Simulation summary

With MS-PBEl, we obtain for VTa₄MoC₆ (space group #164) a volume of 10.6 Å³ per atom.
With DFT-LDA, we obtain for CoAgTe4 (space group P2/m) a lowest optical phonon at the zone centre (negative if imaginary) of 68.11 cm⁻¹.
With HSE06 hybrid DFT, we obtain for PdAl₄Si (space group #123) a lowest optical phonon at the zone centre (negative if imaginary) of 136.7 cm⁻¹.
With r2SCAN+rVV10, we obtain for CaAgSeBr (space group R-3m) a volume of 26.3 Å³ per atom.
With vdW-DF2, we obtain for Y₃SnSb₄ (space group #221) (remark: doubtful: the cell and its end members may not have kept one structure) an energy of mixing from SnSb and YSb in the Fm-3m structure of 47.61 meV/atom.
Calculations on Zr2PtSi2 (space group Immm) with HSE12 yield a density of states within about 0.4 eV of the Fermi level of 0.380 states/eV per atom.
With HSE06 hybrid DFT, we obtain for Ti3Mo2 (space group R-3m) (+2% biaxial strain in the (0001) plane, other dimensions held) a density of states within about 0.2 eV of the Fermi level of 0.715 states/eV per atom, an energy relative to the unstrained cell of 16.91 meV/atom and a mean in-plane stress, positive in tension of 7.845 GPa.
With HSE06 hybrid DFT, we obtain for Ru₂CuPtO₈ (space group #71) an energy of formation of -0.62 eV per atom.